Computed values

Q: What does r2SCAN+D3(BJ)-ATM give for ordered MgS$_{0.6}$Se$_{0.2}$Te$_{0.2}$ in Imm2 (at a pressure of 1 GPa)?
A: The direction-averaged optical dielectric constant is 4.180 and the orientationally averaged refractive index in the long-wavelength limit is 2.044.